In₆SSe₄Te (Cm), sheet, 1 layer
functional: PBE+D3(BJ)
energy of cleavage: 0.53 J m-2

thortveitite (scandium pyrosilicate)
functional: MACE-MPA-0+D3(BJ) (machine-learned potential)
enthalpy of formation: -3.40 eV atom⁻¹